{"formula": "H2O* → OH* + H* on Mo(110) already carrying 3.6 × 10¹⁴ PF3/cm²", "case": "1.12 nm² cell", "xc": "harmonic transition-state theory on optB88-vdW//rev-vdW-DF2", "remark": "the same calculation in rev-vdW-DF2 missed its lab check on clean surfaces' barriers; any barrier to entering the layer is left out", "log10 of the reaction probability per collision from the gas (300 °C, if the layer doesn't block it)": 0.0}
{"formula": "Ru(CH2CHCHCH2)(CO)3* → Ru(CH2CHCHCH)(CO)3* + H* on Ru(0001) already carrying 7.5 × 10¹⁴ NH/cm²", "case": "1.59 nm² cell", "xc": "harmonic transition-state theory on r2SCAN+rVV10//rev-vdW-DF2", "remark": "the same calculation in rev-vdW-DF2 missed its lab check on clean surfaces' barriers; the layer has a lower arrangement that the search missed; may be too fast, as any rise to the separated fragments isn't counted", "log10 of the reaction probability per collision from the gas (300 °C, if the layer doesn't block it)": 0.0}